compound & case & method & remark & E$_{B}$(Mo 3d5/2) (E$_{F}$ = 0, calibrated to one experimental line) [eV] & E$_{B}$(Mo 3d5/2) − E$_{B}$(substrate Mo 3d5/2) [eV] & initial-state term of ΔE$_{B}$(Mo 3d5/2) relative to the substrate line [eV] & final-state relaxation term in BE(Mo 3d5/2) − BE(substrate Mo 3d5/2) [eV] \\
\hline
bare Mo(110) & surface Mo atom (bonded to 10 Mo, and to 3 C of the adsorbate; 0.1 Å above the adsorbate-free surface's top heavy atom) beside reacted hexafluorobutadiene (split into C4F4 (on Mo) and 2 × F (on Mo)), coverage 0.89 per nm² & r2SCAN ΔSCF on r2SCAN+rVV10 geometries & its lab check passed, but had no case like this; other products may be lower & 227.83 & -0.07 & -0.01 & -0.06 \\